Formula	Symmetry	Case	Functional	Remark	Result	experimental value
Al2GaSc2N5	R3m	neutral vacancy on the N sublattice (site 4 of 5), periodic cell with 40 atoms	HSE06	-	computed widest gap near the Fermi level 1.434 eV; computed gap between filled and empty levels 0.000 eV	-
AsSe2	C2/m	Sb-for-Se substitution (site 3 of 4), substituted fraction x = 1/24	r2SCAN+D3(BJ)	-	computed widest gap near the Fermi level 0.517 eV; computed gap between filled and empty levels 0.000 eV	-
magnesium tetraboride (MgB4)	Pnma	O-for-B substitution (5-fold site), substituted fraction x = 1/32	rev-vdW-DF2	-	computed widest gap near the Fermi level 0.554 eV; computed gap between filled and empty levels 0.000 eV	-
Zn2Hg2S3Se	Pm	-	GW (G0W0@r2SCAN)	-	computed widest gap near the Fermi level 1.037 eV; computed gap between filled and empty levels 1.037 eV	-
CdZn7Te8	P3m1	neutral Te vacancy (site 4 of 8), 48-atom cell	HISS	-	computed widest gap near the Fermi level 2.149 eV; computed gap between filled and empty levels 2.149 eV	-
MnMgLi2F6	R3	-	HSE06	-	computed widest gap near the Fermi level 5.939 eV; computed gap between filled and empty levels 5.939 eV; largest spin moment on one atom 4.428 μB	-
CrVO4-type PVO4	-	Sn-for-P substitution, substituted fraction x = 1/6	HSE06	not the ground state	computed widest gap near the Fermi level 1.403 eV; computed gap between filled and empty levels 0.596 eV; net spin moment of the cell 11 μB; largest spin moment on one atom 1.883 μB	-
alpha-lithium antimonide	-	neutral vacancy on the Li sublattice (11-fold site), (0001)-oriented, in-plane biaxial strain of +2.4%, supercell size 24 atoms	PBEsol+D3(BJ)	-	computed widest gap near the Fermi level 1.566 eV; computed gap between filled and empty levels 0.000 eV	Li3Sb (hexagonal, P63/mmc): band gap = 1.0 eV (n-type)